1. Ba<sub>4</sub>PI<sub>4</sub>Br [C2/m], biaxially strained by -1.6% in the (100) plane: DFT (r2SCAN) static dielectric constant ε<sub>0</sub> 8